{"formula": "tetragonal Ti8N4O", "sg": "P-4m2", "case": "Cl substituting for N (Cl(N)) (site 2 of 3), 1 out of 8", "xc": "PET-OMat-S (machine-learned potential)", "substitution energy [eV]": 3.97}
{"formula": "UCuAs2", "sg": "P4/nmm", "case": "Ni substituting for Cu, 1 in 8", "xc": "MACE-MPA-0 (machine-learned potential)", "substitution energy [eV]": -0.46}
{"formula": "tetragonal Li2Mg2BiAs (lithium magnesium bismuth arsenide)", "sg": "P-4m2", "case": "Cu substituting for Mg (Cu(Mg)), 1 out of 8", "xc": "WC", "remark": "doubtful: it includes the strain energy of another functional's geometry", "substitution energy [eV]": 1.63}
{"formula": "Ga7AlP7As", "sg": "Cm", "case": "Ge substituting for P (site 1 of 7), 1 in 14", "xc": "PBEsol", "substitution energy [eV]": 1.42}